formula; case; theory; remark; result
amorphous SiO₂ with 1.4 free OH groups per square nanometre; ligand transfer O* + PF5 → O-PF4* + F*, which hands F to a top Si atom (originally bonded to 4 O), periodic surface cell, 1.45 nm² in area; transition-state theory on HSE06-D3(BJ)//r2SCAN+rVV10; "not checked against measurements; one patch of a glass that a learned potential made; the site is in a strained three-membered ring; the surface is metastable, as it has a lower form"; "lg(r/s⁻¹) per free surface site at 150 °C, starting from the gas at a pressure of 1 Torr 0.5; lg(r/s⁻¹) per free surface site at 250 °C, starting from the gas at a pressure of 1 Torr 0.4; lg(r/s⁻¹) per free surface site at 350 °C, starting from the gas at a pressure of 1 Torr 0.4; log10 of the surface reaction rate constant in s⁻¹ at 150 °C, from the adsorbed state 7.0; log10 of the surface reaction rate constant in s⁻¹ at 250 °C, from the adsorbed state 7.9; log10 of the surface reaction rate constant in s⁻¹ at 350 °C, from the adsorbed state 8.6"
otherwise uncovered (101̄0) GaN at a lateral lattice strain of +1.5%; "reaction NH3(g) + CH3* → NH2* + CH4(g) (exchange with a surface group; the molecule's H atom bonds to the surface group's C atom, and the rest of the molecule stays on the surface) at a surface Ga atom, neighbouring N site occupied by H, cell area 1.35 nm²"; transition-state theory on rev-vdW-DF2//r2SCAN+rVV10; not checked against measurements; "log rate (base 10, s⁻¹ per free site) with the gas at 1 Torr as the initial state, at 700 °C 1.5; log rate (base 10, s⁻¹ per free site) with the gas at 1 Torr as the initial state, at 900 °C 1.6; log rate (base 10, s⁻¹ per free site) with the gas at 1 Torr as the initial state, at 1100 °C 1.7; log10 of the surface reaction rate constant in s⁻¹, starting from the adsorbed state, at 700 °C 5.6; log10 of the surface reaction rate constant in s⁻¹, starting from the adsorbed state, at 900 °C 6.9; log10 of the surface reaction rate constant in s⁻¹, starting from the adsorbed state, at 1100 °C 7.8"
Si(111) capped by a monolayer of F, one on each topmost Si; etch step ClF(g) → Cl (on the site's own Si) + F (on the site's own Si), with the surface's Si-Si (the named bond) and Si-F parted, and Si-F formed (the first reaction of ClF near the Si-Si back bond of (*Si)3SiF), periodic surface cell, 1.15 nm² in area; transition-state theory on rev-vdW-DF2//r2SCAN+rVV10; "r2SCAN+rVV10 missed its lab check on barriers; another bond may react more easily"; "lg(r/s⁻¹) per free surface site at 25 °C, starting from the gas at a pressure of 1 Torr -1.6; lg(r/s⁻¹) per free surface site at 250 °C, starting from the gas at a pressure of 1 Torr 0.4; lg(r/s⁻¹) per free surface site at 600 °C, starting from the gas at a pressure of 1 Torr 1.6; log10 of the surface reaction rate constant in s⁻¹ at 25 °C, from the adsorbed state 7.3"
H-Ge(111) surface with each top Ge atom singly terminated; etch step (*Ge)GeH2(OH) + HF(g) → *GeH + GeH2F(OH)(g) (HF breaking the last Ge-Ge back bond), simulation box with 1.25 nm² in-plane area; transition-state theory on r2SCAN+rVV10; this method missed its lab check on barriers; "log10 of the rate of passage through the TS in s⁻¹ per free site from the gas-phase reactant at 1 Torr and 25 °C -19.4; log10 of the rate of passage through the TS in s⁻¹ per free site from the gas-phase reactant at 1 Torr and 250 °C -9.9; log10 of the rate of passage through the TS in s⁻¹ per free site from the gas-phase reactant at 1 Torr and 600 °C -4.7; log10 k (k in s⁻¹, reaction from the adsorbed state, 25 °C) -18.4; log10 k (k in s⁻¹, reaction from the adsorbed state, 250 °C) -5.2; log10 k (k in s⁻¹, reaction from the adsorbed state, 600 °C) 1.8"
Si0.5Ge0.5(100)-(2×1), with one H on each dimer atom; etch step (*Ge)(*Si)(*SiH)GeH + H2O(g) → (*Ge)(*SiH)GeH(OH) + *SiH (H2O breaking the Ge-Si back bond), at the Ge that starts bonded to H at 1.54, Si at 2.40, Si at 2.46 and Ge at 2.44 Å, whose 2.40 Å bond breaks, 1.22 nm² cell; transition-state theory on HSE06-D3(BJ)//r2SCAN+rVV10 with a ωB97M-V cluster correction; "r2SCAN+rVV10 missed its lab check on barriers; one random arrangement of the alloy"; "log10 of the rate of passage through the TS in s⁻¹ per free site from the gas-phase reactant at 1 Torr and 25 °C -26.9; log10 of the rate of passage through the TS in s⁻¹ per free site from the gas-phase reactant at 1 Torr and 250 °C -14.4; log10 of the rate of passage through the TS in s⁻¹ per free site from the gas-phase reactant at 1 Torr and 600 °C -7.6; log10 k (k in s⁻¹, reaction from the adsorbed state, 25 °C) -21.4; log10 k (k in s⁻¹, reaction from the adsorbed state, 250 °C) -7.5"
a-Si₃N₄ surface at coverages of 4.3 nm⁻² for NH₂ and 4.3 nm⁻² for NH; etch step (*N)3SiF + HF(g) → (*N)2SiF2 + *NH (HF breaking the Si-N back bond, with a neighbouring group of the surface as the proton's relay), at the silicon atom that originally has one 1.60 Å Si-F bond and 1.73, 1.76 and 1.78 Å Si-N bonds, losing the 1.78 Å bond, 1.16 nm² per cell; transition-state theory on RPBE//r2SCAN+rVV10; "r2SCAN+rVV10 missed its lab check on barriers; a higher saddle may lie on the way; its edge-sharing tetrahedra may be unusually reactive; one patch of a glass that a learned potential made; one site of one small amorphous model; the surface is metastable, as it has a lower form"; "log10 of the rate of passage through the TS in s⁻¹ per free site from the gas-phase reactant at 1 Torr and 250 °C -8.7; log10 of the rate of passage through the TS in s⁻¹ per free site from the gas-phase reactant at 1 Torr and 600 °C -4.4; log10 k (k in s⁻¹, reaction from the adsorbed state, 25 °C) -14.5; log10 k (k in s⁻¹, reaction from the adsorbed state, 250 °C) -3.2; log10 k (k in s⁻¹, reaction from the adsorbed state, 600 °C) 2.8"